[HSE] LiH2N, substitutional Ni on the Li site (Ni_Li) in a sheet, with 12.5% nickel: cell spin magnetic moment = 1 μ_B, maximum spin magnetic moment on a single atom = 0.922 μ_B
[GGA-PBEsol] RbMoBr6 (R-3m, no. 166): magnetic moment per atom = 0.1 μB/atom
[HSE] LaY2Cu2Al7 (C2/m, no. 12), neutral Cu self-interstitial (Cu_i), 36-site supercell: density of states N(E) averaged over approximately EF ± 0.4 eV = 0.299 states/eV per atom
[HISS] KNaSmNbO5 (100) (P4/nmm, no. 129), 5.6 Å thick layer: E_vac − E_CBM = 1.8 eV
[PBEsol+DMFT] Nb4N5 (I4/m, no. 87): max. long-lived d moment (PM state) = 0.058 μ_B, maximum short-time (τ = 0) d-shell moment = 1.551 μ_B, quasiparticle mass enhancement 1/Z = 1.072
[r²SCAN] LaNiO2 (P4/mmm), Hf substituting for Ni, 1 in 8: DOS spin polarization near EF = 1.92 %, maximum spin magnetic moment on a single atom = 1.074 μ_B
[r2SCAN+SOC] ordered HfAs0.5P0.5 (11-20) (R3m, no. 160), 5.5 Å thick layer (remark: doubtful: it includes the strain energy of another functional's geometry): E_surf = 1.8 J/m^2
[GGA-PBEsol] Fe12Pd3Pt (Im-3m, no. 229): volume = 12 Å3/atom
[HSEsol] PdPtNiTe6 (P312, no. 149): density of states N(E) averaged over approximately EF ± 0.4 eV = 0.349 states/eV per atom
[r2SCAN+SOC] ordered Hf0.25Zr0.75Sb0.5P0.5 (P3m1, no. 156), neutral Zr vacancy (V_Zr) (site 1 of 3), vs. pure elements, 32 atoms/cell (remark: doubtful: it includes the strain energy of another functional's geometry): formation energy = 3.8 eV
[B3PW91] ordered GeSb2S1.5Te2.5 (Cm, no. 8), substitutional Se on the S site (Se_S) (site 1 of 3), 1 out of 9 (remark: doubtful): computed maximum gap around the Fermi energy = 0.440 eV, computed energy gap between occupied and unoccupied states = 0.440 eV
[MACE-MPA-0 (machine-learned potential)] Fe8Co4SiGe3 (P-43m): Voigt–Reuss–Hill shear modulus = 84.06 GPa, VRH Young's modulus = 222.6 GPa, Γ-point frequency of the computational cell's topmost phonon branch = 323.0 1/cm, alloy formation enthalpy from the F-43m parent compounds Fe2CoGe and Fe2CoSi = 2.612 meV atom⁻¹, Poisson's ratio (Voigt–Reuss–Hill average) = 0.324, longitudinal wave speed cL in a polycrystal = 6.249 km s⁻¹
[GGA-PBEsol] Sr2Pd4InAs3 (C222, no. 21), substitutional Ca on the Sr site (Ca_Sr), 1 out of 6: density of states N(E) averaged over approximately EF ± 0.4 eV = 0.527 states/eV per atom
[r²SCAN] RuRhCo (I4mm, no. 107), neutral Co antisite on the Rh site (Co_Rh), 27-site supercell: mean radial displacement of the defect's first coordination shell (positive outward) = -0.024 Å, displacement d_max of the most displaced host atom = 0.031 Å
[mBEEF] AcCN2F (P2_1/m, no. 11): CBM effective mass = 0.99 m₀
[r2SCAN+SOC] LiLuTe2 (11-20) (R-3m, no. 166), 14.7 Å thick layer (remark: doubtful: it includes the strain energy of another functional's geometry): E_surf = 0.6 J/m^2
[vdW-DF2] Ti2VO6 (P4_2/mnm, no. 136), neutral Ti antisite on the vanadium site (Ti_V), vs. pure elements, 36 atoms/cell (remark: doubtful: it includes the strain energy of another functional's geometry): formation energy = -2.0 eV
[HISS] Sc2SbBi (Pbcm, no. 57): density of states N(E) averaged over approximately EF ± 0.4 eV = 0.128 states/eV per atom
[HSE] Ni6BSn2 (Fm-3m, no. 225), neutral B antisite on the Ni site (B_Ni), vs. pure elements, 36 atoms/cell (remark: doubtful: it includes the strain energy of another functional's geometry): formation energy = 1.3 eV
[GGA-PBEsol] Sr2ZnNAs (100) (P2_1/m, no. 11), 6.5 Å thick layer: computed lowest direct bandgap = 0.342 eV
[MACE-MPA-0 (machine-learned potential)] Sc4Pd2CuIn (R-3m, no. 166) (remark: without LO-TO splitting): highest-frequency Γ mode without LO–TO splitting = 186 1/cm
[mBEEF] MgPt2Ga (P4/mmm, no. 123): density of states N(E) averaged over approximately EF ± 0.4 eV = 0.238 states/eV per atom
[r²SCAN] Y7Pt3 (P6_3mc, no. 186): length of lattice vector a = 9.865 Å, c-axis length = 6.393 Å
[HSE] Sc6P2S3O (P-1, no. 2), substitutional Se on the P site (Se_P), 1 out of 6: density of states N(E) averaged over approximately EF ± 0.4 eV = 0.305 states/eV per atom